| formula | symmetry | functional | min. optical phonon freq. at Γ (imag. as negative) [cm-1] |
|---|---|---|---|
| Mg3SeTe2 | No. 44 | SevenNet-0 (machine-learned potential) | 51.29 |
| BaSrRuO4 | I4mm | SevenNet-0 (machine-learned potential) | 79.41 |
| W2MoSi6 | No. 69 | PET-OMAD-S (machine-learned potential) | 140.0 |
| Li2TaAsO6 | No. 146 | MACE-MPA-0 (machine-learned potential) | 173.0 |